Computed values

| Formula | Space group | Method | Remark | Calculated bandgap [eV] |
|---|---|---|---|---|
| hexagonal BeNaSb | P-6m2 | HSE06 hybrid DFT | - | 0.5 |
| NdNbO4 | C2/c | GW (G₀W₀@r²SCAN) | 4f levels left out | 5.8 |
| rhombohedral SnY<sub>2</sub>Na<sub>2</sub>Te<sub>5</sub> | R3m | HSE06 hybrid DFT | - | 1.4 |
| tetragonal CuLi<sub>5</sub>S<sub>3</sub> | I-4m2 | an optimally tuned hybrid with spin-orbit coupling | - | 4.1 |
| YInSe3 | R3m | r²SCAN+rVV10 | - | 1.1 |
| monoclinic ZnGd<sub>2</sub>GeO<sub>6</sub> | P2<sub>1</sub>/c | r2SCAN meta-GGA | - | 4.2 |
| monoclinic Ti<sub>5</sub>S<sub>8</sub> | C2/m | DFT (PBE) | - | 0.0 |
| orthorhombic MnCaBr<sub>4</sub> | Fdd2 | r²SCAN+U | - | 4.0 |